When arsenic incorporated on the selenium sublattice in Mg2CdSe2S [Cmc21] (25% As) is calculated with AM05, the M_tot per cell is 1 μ_B and the largest local spin magnetic moment μ_spin is 0.321 μ_B.